Computed values

Ag2InGaS4 in I-4 | hybrid DFT (HSE06) | calculated Eg (direct): 1.83 eV
Y4AlSe3 in Pm-3m | anisotropic Eliashberg theory in r²SCAN | anisotropic Eliashberg Tc (r2SCAN, with any spin-orbit correction): 0.0 K